Calculated properties

Compound & System & Theory & Remark & Mean ionization potential (IP) of the top and bottom surfaces [eV] & Electron affinity χ (two-surface average) [eV] & Computed band gap (counting any surface states) [eV] \\
\hline
T-phase (P42/nmc) HfO$_2$ (100) film with 8 layers of metal ions and vacuum on both sides & indexed on a 3.6 × 3.6 × 5.2 Å cell, with 3 HF taken up on each face per 37 Å² cell & one-shot HSE06 on r2SCAN+rVV10 orbitals and geometries & not checked against measurements; it may have no barrier to the lower form; sensitive to the arrangement of H; only metastable; the k-mesh can miss a band edge & 8.48 & 2.16 & 6.32 \\
unsupported 5-cation-layer ZrO$_2$ (-111) slab cleaved from the monoclinic P21/c phase & 1×2 cell, bare & one-shot HSE06 on r2SCAN+rVV10 orbitals and geometries & not checked against measurements; the k-mesh can miss a band edge & 7.59 & 2.48 & 5.11 \\
unsupported 8-cation-layer Hf$_{0.5}$Zr$_{0.5}$O$_2$ (110) slab cleaved from the monoclinic P21/c phase & Hf and Zr in alternate planes, in-plane lattice relaxed, with areas as cut, bare & one-shot HSE06 on r2SCAN+rVV10 orbitals and geometries & not checked against measurements; the k-mesh can miss a band edge & 6.83 & 1.46 & 5.37 \\